Simulation summary

B2GP-PLYP-D3(BJ)//ωB97X-D3(BJ) predicts that the gas-phase dissociative electron attachment e⁻ + Mo(CO)2(PF3) → Mo(CO)(PF3)⁻ + CO (remark: not checked against measurements) has a thermochemical threshold energy at 0 K of 1.29 eV.